First-principles data

individual Fe atom on the (110) surface of Ta, prior to any reaction with the substrate by r²SCAN+rVV10 (remark: this method missed its lab check) -> energy required to remove the adatom from the surface to vacuum as a free atom 4.36 eV
single Zn adatom on 1L-MoS₂, prior to any reaction with the substrate by rev-vdW-DF2 (remark: the same calculation in r2SCAN+rVV10 missed its lab check) -> energy required to remove the adatom from the surface to vacuum as a free atom 0.16 eV
single Bi adatom on bare rutile TiO2(110), prior to any reaction with the substrate by r²SCAN+rVV10 (remark: this method missed its lab check; depends on the slab's thickness) -> energy required to remove the adatom from the surface to vacuum as a free atom 0.94 eV
single Pd adatom on α-cristobalite SiO₂(101) with 4.9 F per nm², prior to any reaction with the substrate by GGA-PBEsol (remark: the same calculation in r2SCAN+rVV10 missed its lab check; an atom lies within the surface) -> energy required to remove the adatom from the surface to vacuum as a free atom 0.93 eV
isolated Mg atom adsorbed on α-Al₂O₃(0001) bearing 15.3 μ-OH groups per nm², prior to any reaction with the substrate by GGA-PBEsol (remark: the same calculation in r2SCAN+rVV10 missed its lab check) -> energy required to remove the adatom from the surface to vacuum as a free atom 0.42 eV
one Re atom adsorbed on bare β-Mo₂N-type tetragonal W₂N(001), incl. any reaction with the surface by r²SCAN+rVV10 (remark: this method missed its lab check; it reacts with the surface, and a lower structure may well be missing; the slab's magnetism may be an artefact; the surface is metastable, as it has a lower form) -> energy required to remove the adatom from the surface to vacuum as a free atom 7.38 eV